- MgCd7Te8 (space group F-43m, no. 216): r²SCAN one-dimensional √⟨u²⟩ for Mg at 0 K 6.3 pm, one-dimensional √⟨u²⟩ for Mg at 300 K 14.1 pm, one-dimensional √⟨u²⟩ for Cd at 0 K 4.8 pm, one-dimensional √⟨u²⟩ for Cd at 300 K 15.0 pm, one-dimensional √⟨u²⟩ for Te at 0 K 4.3 pm, one-dimensional √⟨u²⟩ for Te at 300 K 12.9 pm